At the rev-vdW-DF2//r2SCAN+rVV10 level, the reaction O-H* + Si2H6 → O-SiH3* + SiH4 (first ligand exchange) on OH-terminated α-cristobalite SiO2(101), 4.9 single SiOH/nm² (1.63 nm² supercell) (remark: r2SCAN+rVV10 missed its lab check on barriers; a lower path may exist) shows an activation barrier (from the adsorbed state) of 1.70 eV, a transition-state energy (relative to the separated reactants) of 1.40 eV, a reverse barrier (from the adsorbed products) of 2.55 eV and an overall barrier (largest rise from any state to a later one, desorption included) of 1.70 eV.
At the r2SCAN+rVV10 level, the reaction Mo(NMe2)4 → Mo(NMe2)3* + NMe2* (opening one of the surface's Si-Si bonds; Mo(NMe2)4 = tetrakis(dimethylamido)molybdenum) on H/Si(100)-(2×1) at one H per dimer atom (surface cell area 1.18 nm²) (remark: this method missed its lab check on barriers; a higher saddle may lie on the way; a structure isn't fully relaxed; an electron probably moves on adsorption; an unconfirmed saddle) shows an activation barrier (from the adsorbed state) of 1.03 eV.